First-principles data

r2SCAN+rVV10 gives a surface Cl atom (bonded to Hf of the adsorbate; 2.4 Å above the adsorbate-free surface's top heavy atom) beside reacted Hf(OMe)4 (turned into C4H12Cl2HfO4 (with Cl2 from the slab, on Si)) on Cl–Si(100)(2×1) with one Si–Cl bond per dimer atom (surface coverage 0.85 nm⁻²) (remark: other products may be lower) a substrate–adsorbate bond distance d(Cl–Hf) of 2.38 Å.
r2SCAN+rVV10 gives a Cl atom (in Cl2H2HfN; bonded to Hf; one of 2 alike) of the adsorbed product of the step O-HfCl3* + NH3 → O-HfCl2(NH2)* + HCl (earlier: HfCl4 binds at O-H and loses Cl as HCl) on hydroxylated α-cristobalite SiO2(101) (single silanols, 4.9 OH/nm²) (surface coverage 0.61 nm⁻²) (remark: the product may have lower forms) a bond length d(Cl-Hf) of 2.33 Å and a vertical distance above the highest heavy atom of the adsorbate-free surface of 2.9 Å.
r2SCAN+rVV10 predicts that a Cl atom (in Cl3Hf; bonded to Hf, and to Rh of the surface; one of 2 alike) of the adsorbed product of the step HfCl4 → HfCl3* + Cl* on bare Rh(111) slab (surface coverage 1.01 nm⁻²) (remark: the product may have lower forms) has a bond length d(Cl-Hf) of 2.41 Å, a d(Cl–Rh_surf) of 2.52 Å and a vertical distance above the highest heavy atom of the adsorbate-free surface of 2.6 Å.
r2SCAN+rVV10 predicts that a Cl atom (bonded to Hf, and to 2 Hf of the surface) of intact adsorbed HfCl4 on bare, unpassivated (-111) surface of the monoclinic polymorph of HfO2 (surface coverage 0.76 nm⁻²) (remark: partly dissociated, with a bond stretched by over 18%) has a bond length d(Cl-Hf) of 2.75 Å, a min. Cl-Hf bond length (to surface) of 2.91 Å, a Cl-Hf bond length to surface (max) of 3.04 Å and a vertical distance above the highest heavy atom of the adsorbate-free surface of 1.1 Å.
r2SCAN+rVV10 gives a Cl atom (in Cl3Hf; bonded to Hf) of the adsorbed product of the step HfCl4 → HfCl3* + Cl* on adsorbate-free β-Ga2O3(010) (surface coverage 0.73 nm⁻²) (remark: the surface is metastable, as it has a lower form; the product may have lower forms) a bond length d(Cl-Hf) of 2.31 Å and a vertical distance above the highest heavy atom of the adsorbate-free surface of 3.5 Å.
r2SCAN+rVV10 predicts that a Cl atom (in Cl2Hf; bonded to Hf, and to Al of the surface; one of 2 alike) of the adsorbed product of the step HfCl3* → HfCl2* + Cl* (earlier: HfCl4 dissociates at its bond to Cl) on clean α-Al2O3(0001) slab (surface coverage 0.73 nm⁻²) (remark: the product may have lower forms) has a bond length d(Cl-Hf) of 2.52 Å, a d(Cl–Al_surf) of 2.27 Å and a vertical distance above the highest heavy atom of the adsorbate-free surface of 2.5 Å.
r2SCAN+rVV10 gives a Cl atom (in Cl3Hf; bonded to Hf, and to Ir of the surface) of the adsorbed product of the step HfCl4 → HfCl3* + Cl* on bare Ir(111) slab (surface coverage 0.98 nm⁻²) (remark: the product may have lower forms) a bond length d(Cl-Hf) of 2.41 Å, a d(Cl–Ir_surf) of 2.53 Å and a vertical distance above the highest heavy atom of the adsorbate-free surface of 2.6 Å.
r2SCAN+rVV10 gives a Cl atom (in Cl2Hf; bonded to Hf; one of 2 alike) of the adsorbed product of the step O-H* + O-HfCl3* → (O)2HfCl2* + HCl (earlier: HfCl4 binds at O-H and loses Cl as HCl) on a-InGaZnO4 with OH coverage of 6.9 nm⁻² (surface coverage 0.86 nm⁻²) (remark: one small patch, and a learned potential made the glass; the surface is metastable, as it has a lower form; the product may have lower forms) a bond length d(Cl-Hf) of 2.35 Å and a vertical distance above the highest heavy atom of the adsorbate-free surface of 3.0 Å.
r2SCAN+rVV10 gives a Cl atom (in Cl3Hf; bonded to Hf) of the adsorbed product of the step HfCl4 → HfCl3* + Cl* on pristine wurtzite ZnO(10-10) (surface coverage 0.75 nm⁻²) (remark: the product may have lower forms) a bond length d(Cl-Hf) of 2.33 Å and a vertical distance above the highest heavy atom of the adsorbate-free surface of 2.7 Å.